According to HSE06 hybrid DFT, ilmenite LiNbO₃ (+2% biaxial strain in the (11-20) plane) has a calculated energy band gap of 5.53 eV. Experimentally, unstrained LiNbO3 (trigonal, R3c) has a band gap of 4.0 eV.